H at the Σ11 (113)[1-10] symmetric tilt grain boundary of fcc Ir, optimal segregation site, A = 0.86 nm² per solute atom by r²SCAN => nearest Ir neighbour distance from the H solute 1.76 Å, Bader charge of the H solute -0.08 e, Voronoi volume of the H solute 9.2 Å3